Calculated properties

We ran DFT-r2SCAN on an O atom (bonded to 1 In and 2 Ga; 3.29 Å from the defect) at interstitial H (charge +1; as a hydroxyl; nearest metals Zn at 2.2 Å, Ga at 2.4 Å, In at 2.7 Å, Ga at 2.8 Å and In at 2.9 Å) in amorphous InGaZnO4 (remark: such values missed their lab check; a learned potential made the glass) and found that its C_Q (e²qQ/h) of ¹⁷O is 5.39 MHz and its EFG tensor asymmetry is 0.50.